First-principles data

According to optB88-vdW, hexagonal W$_{2}$AlC (P6$_{3}$/mmc) has a density of states within about 0.2 eV of the Fermi level of 0.673 states/eV per atom.

According to DFT (PBEsol), monoclinic InAl$_{3}$BP$_{5}$ (Cm) has a hole mass (harmonic mean over directions) of 0.313 m_e.

At the DFT (PBEsol) level, tetragonal SrAgO$_{2}$ (P4/mmm) shows an elastic Debye temperature of 389.4 K.

At the mTASK level, zincblende GaN (F$\bar{4}$3m) (-0.8% uniaxial strain along [110]) shows a calculated smallest direct gap of 2.620 eV. Measurements on unstrained GaN (cubic, F-43m) find a band gap of 3.3 eV.

At the MS2 level, Ga3Se2S (P3m1) (-1.5% biaxial strain in the (0001) plane) shows a hole mass (harmonic mean over directions) of 0.460 m_e.

According to DFT (r2SCAN), V3Re4Si (Pmmm) has a density of states within about 0.2 eV of the Fermi level of 0.483 states/eV per atom.

According to DFT (r2SCAN), tetragonal CuZr$_{2}$Sb$_{3}$ (P$\bar{4}$m2) has an elastic constant C33 of 165.5 GPa, an elastic constant C44 of 37.40 GPa, a Poisson's ratio (Hill average) of 0.285, a longitudinal speed of sound in a polycrystal of 4.621 km/s, a transverse speed of sound in a polycrystal of 2.532 km/s and an elastic Debye temperature of 299.1 K.

According to PET-OMAD-S (machine-learned potential), monoclinic Au$_{7}$In$_{2}$Ga$_{2}$ (C2/m) (-0.5% biaxial strain in the (001) plane) has a volume of 19 Å³ per atom.

According to r²SCAN+D3(BJ), tetragonal Zr$_{3}$Pt$_{4}$P$_{4}$ (I$\bar{4}$2m) (remark: doubtful) has a mean electronic relative permittivity of 16.29 and a long-wavelength refractive index (mean over directions) of 4.036.

According to vdW-DF-C09, AuAl2S3I (Cm) (remark: doubtful: it includes the strain energy of another functional's geometry) has a formation energy of -0.9 eV per atom.

According to PET-OMat-S (machine-learned potential), monoclinic Fe$_{2}$Pd$_{3}$Ni$_{3}$ (Pm) (+1.5% biaxial strain in the (001) plane) has a volume of 13 Å³ per atom.

According to HSE06+D3(BJ), monoclinic C$_{28}$H$_{20}$N$_{2}$O$_{2}$S$_{2}$ (P2$_{1}$/c) has a calculated band gap of 1.8 eV.

At the DFT (r2SCAN) level, tetragonal Ta$_{2}$NbWCo$_{8}$ (P$\bar{4}$m2) shows a density of states within about 0.4 eV of the Fermi level of 1.430 states/eV per atom.

According to hybrid DFT (HSE06), Li6PO5I (F-43m) has an electron effective mass of 0.51 electron masses.

According to OFR2, cubic ScPtCuAl (F$\bar{4}$3m) (remark: doubtful: it includes the strain energy of another functional's geometry) has a formation energy of -0.8 eV per atom.

At the DFT (PBEsol) level, L12 CrPd$_{3}$ (+1.6% biaxial strain in the (001) plane, other dimensions held) shows a density of states within about 0.4 eV of the Fermi level of 1.190 states/eV per atom, a largest spin moment on one atom of 3.113 μB, an energy relative to the unstrained cell of 8.725 meV/atom and a mean in-plane stress, positive in tension of 5.845 GPa.